rev-vdW-DF2 run on amorphous SiO2 with 4.1 OH per nm², band of the symmetric C-H stretch of CH3 bonded to O (3 modes per cell) at the reacting site before the step O-H* + O-Hf(OMe)3* → (O)2Hf(OMe)2* + MeOH (earlier: Hf(OMe)4 monomer binds at O-H and loses OMe as MeOH), 1.5 nm² cell (remark: one small patch, and a learned potential made the glass) finished: average interatomic distance in the bonds that stretch = 1.104 Å